[r2SCAN] (100)-oriented AlIrNiY₂ surface (Imm2), 8.3 Å slab: mean NN distance = 2.586 Å, separation of the film's two opposite outermost atomic planes = 6.343 Å, shortest interatomic distance = 2.428 Å
[r2SCAN+rVV10] (010)-oriented Mn₂O₈WZr surface (Cmmm), 10.5 Å slab (remark: not the ground state): electron affinity χ = 5.69 eV
[r2SCAN] Pd₄Sc₂YZn (R3̄m): atomic volume = 18.0 Å³ per atom
[HSE06] (100)-oriented AgO₂Pd surface (C2/m), 5.7 Å slab: γ_surf = 0.96 J m-2
[r2SCAN] AgHg2AlSe4 (I-42m), (100) surface, 12.0 Å film: ionization potential (IP) = 6.20 eV
[HSEsol] (001)-oriented cotunnite-type F₂Mn surface (Pnma), 3.4 Å slab (remark: not the ground state): net magnetization = 1.67 μ_B/atom
[PBEsol] GeMg₄Rh₅ (P4/mmm): DOS within ~0.2 eV of E_F = 0.475 states/eV per atom, G_Hill = 69.78 GPa, isotropic Young's modulus in the Voigt–Reuss–Hill (VRH) scheme = 179.7 GPa, elastic constant C11 = 233.1 GPa, elastic constant C12 = 105.3 GPa, elastic constant C13 = 100.1 GPa
[r2SCAN] AgAlS₂ (P3m1), C(S) center (4-fold site), 1 out of 18: substitution energy E_sub = 5.99 eV
[r2SCAN] (010)-oriented NbO₄Rh surface (P2/c), 5.7 Å slab: γ_surf = 1.54 J m-2
[HSE06] MgHg2Te3 (Cmc21), (100) surface, 20.6 Å film: calculated E_gap = 1.50 eV
[PBEsol] (100)-oriented H₂KNiO₅P surface (Pmn2₁), 8.3 Å slab: electron affinity χ = 4.15 eV
[HSE03+SOC] Sr2MgAg (P4/mmm), (110) surface, 11.1 Å film (remark: doubtful: it includes the strain energy of another functional's geometry): γ_surf = 0.43 J m-2